Calculated properties

With HSE06@PBE, we obtain for KLiO$_8$I$_2$ (R$\bar{3}$m, no. 166) (under 5 GPa pressure) a calculated minimum direct band gap of 3.911 eV.
With LDA, we obtain for Ru$_6$Ir (P$\bar{3}$m1, no. 164) a near-Fermi-level density of states (DOS, window half-width ≈ 0.4 eV) of 0.820 states/eV per atom.